LaSb [P63/mmc, hexagonal] | rSCAN (remark: doubtful: it includes the strain energy of another functional's geometry) | energy relative to the Pm-3m structure: -70.89 meV/atom
Si-VII | r²SCAN (remark: doubtful: it includes the strain energy of another functional's geometry) | energy relative to the Pm-3m structure: 230.8 meV/atom
PbHfS3 [R3c] | AM05 (remark: doubtful: it includes the strain energy of another functional's geometry) | energy relative to the Pm-3m structure: -189.7 meV/atom
cubic perovskite MgCsF3, started as P4/mbm | r2SCAN+D3(BJ)-ATM | energy relative to the Pm-3m structure: 0.00 meV/atom
AlPd3 [I4/mmm, tetragonal] | rSCAN (remark: doubtful: it includes the strain energy of another functional's geometry) | energy relative to the Pm-3m structure: -7.77 meV/atom
Ni3Fe [Pmmm] | RPA@PBEsol (remark: doubtful: it includes the strain energy of another functional's geometry) | energy relative to the Pm-3m structure: 54.52 meV/atom
Fe3As [Pm-3n, cubic] | RPA@PBEsol (remark: doubtful: it includes the strain energy of another functional's geometry) | energy relative to the Pm-3m structure: -12.23 meV/atom
PbCsBr3 [I4/mcm, tetragonal] | DFT-LDA | energy relative to the Pm-3m structure: -23.11 meV/atom
rock-salt UAs | DFT-LDA | energy relative to the Pm-3m structure: -122.2 meV/atom | Poisson's ratio (Hill average): 0.317
CuAu3 [Pmmn, orthorhombic] | LAK (remark: doubtful: it includes the strain energy of another functional's geometry) | energy relative to the Pm-3m structure: 2.69 meV/atom
D022 AlNi3 | LDA+SOC (remark: doubtful: it includes the strain energy of another functional's geometry) | energy relative to the Pm-3m structure: 27.75 meV/atom
GaCsCl3 [Pm-3m, cubic], started as P1 | GGA-PBEsol | energy relative to the Pm-3m structure: 0.00 meV/atom | Poisson's ratio (Hill average): 0.298 | longitudinal speed of sound in a polycrystal: 3.885 km/s | transverse speed of sound in a polycrystal: 2.083 km/s | elastic Debye temperature: 232.6 K